Calculations on Pb₃SSeTe (100) (#107) (slab thickness = 8.7 Å) with DFT-PBE yield an E_vac − E_CBM of 3.9 eV.
With DFT (LDA), we obtain for a 2D sheet of Sn₂Ge₂SSe₃ (#6) (1-layer) (remark: doubtful) an E_vac − E_CBM of 4.2 eV.